First-principles data

We ran r²SCAN on tetragonal ScPt2Ga (I4/mmm, no. 139) and found that its permittivity at 633 nm (ε1) is -1.1 and its permittivity at 633 nm (ε2) is 20.

When La8AsP3S4 (R-3m) is calculated with r²SCAN+rVV10, the permittivity at 633 nm (ε1) is 4.5 and the permittivity at 633 nm (ε2) is 0.79.

We ran r²SCAN on tetragonal Ni4ZnGa3 (P4/mmm, no. 123) and found that its permittivity at 633 nm (ε1) is -2.5 and its permittivity at 633 nm (ε2) is 9.0.

When tetragonal HfMnPt2 (P4/mmm, no. 123) is calculated with r²SCAN, the permittivity at 633 nm (ε1) is 4.6 and the permittivity at 633 nm (ε2) is 17.

When monoclinic Fr2Hg2F7 (C2/m, no. 12) is calculated with r²SCAN, the permittivity at 633 nm (ε1) is 2.3 and the permittivity at 633 nm (ε2) is 0.20.

When hexagonal Sr2Au6Si3 (P-62m, no. 189) is calculated with r²SCAN, the permittivity at 633 nm (ε1) is -5.0 and the permittivity at 633 nm (ε2) is 15.

When orthorhombic Sr2In3 (Cmce, no. 64) is calculated with r²SCAN, the permittivity at 633 nm (ε1) is -5.0 and the permittivity at 633 nm (ε2) is 18.

We ran r²SCAN+U on Sr3Ti2NbO9 (P-3m1) and found that its permittivity at 633 nm (ε1) is 2.6 and its permittivity at 633 nm (ε2) is 0.13.

When orthorhombic Hf6Ru5Ir (Immm, no. 71) is calculated with r²SCAN, the permittivity at 633 nm (ε1) is 4.5 and the permittivity at 633 nm (ε2) is 21.

When W4Mo3Cr (P4/mmm) is calculated with r²SCAN, the permittivity at 633 nm (ε1) is 3.2 and the permittivity at 633 nm (ε2) is 23.

We ran r²SCAN+rVV10 on orthorhombic RbAg4Br7 (Immm, no. 71) and found that its permittivity at 633 nm (ε1) is 0.10 and its permittivity at 633 nm (ε2) is 0.98.

We ran r²SCAN on orthorhombic Sr3Ga8Al3 (Immm, no. 71) and found that its permittivity at 633 nm (ε1) is -4.3 and its permittivity at 633 nm (ε2) is 32.

When orthorhombic NbPt5 (Cmmm, no. 65) is calculated with r²SCAN, the permittivity at 633 nm (ε1) is 3.5 and the permittivity at 633 nm (ε2) is 38.

When tetragonal YFeRuP2 (I-4m2, no. 119) is calculated with r²SCAN, the permittivity at 633 nm (ε1) is 5.4 and the permittivity at 633 nm (ε2) is 15.

We ran r²SCAN on FeCuAl2 (P4/mmm) and found that its permittivity at 633 nm (ε1) is -1.8 and its permittivity at 633 nm (ε2) is 17.

When hexagonal SrRh3Sn2 (P6/mmm, no. 191) is calculated with r²SCAN, the permittivity at 633 nm (ε1) is -9.3 and the permittivity at 633 nm (ε2) is 15.

When SrCa3Ag4 (Pmm2) is calculated with r²SCAN, the permittivity at 633 nm (ε1) is -10 and the permittivity at 633 nm (ε2) is 9.5.

We ran r²SCAN on trigonal BaSrAl2Ge2 (P-3m1, no. 164) and found that its permittivity at 633 nm (ε1) is 14 and its permittivity at 633 nm (ε2) is 8.9.

When tetragonal SrCa4Sn15 (P4/mmm, no. 123) is calculated with r²SCAN, the permittivity at 633 nm (ε1) is -32 and the permittivity at 633 nm (ε2) is 21.

We ran r²SCAN on orthorhombic Ti2VB4 (Immm, no. 71) and found that its permittivity at 633 nm (ε1) is 2.2 and its permittivity at 633 nm (ε2) is 20.

When W2Ir5Pt (Amm2) is calculated with r²SCAN, the permittivity at 633 nm (ε1) is 16 and the permittivity at 633 nm (ε2) is 29.

We ran r²SCAN+rVV10 on BaAg2BiSb (P4/nmm) and found that its permittivity at 633 nm (ε1) is 10 and its permittivity at 633 nm (ε2) is 11.

When tetragonal Cu2Au2Sn (P4/mbm, no. 127) is calculated with r²SCAN, the permittivity at 633 nm (ε1) is -19 and the permittivity at 633 nm (ε2) is 19.

We ran r²SCAN on orthorhombic CaPdZn2Si (Imm2, no. 44) and found that its permittivity at 633 nm (ε1) is -10 and its permittivity at 633 nm (ε2) is 14.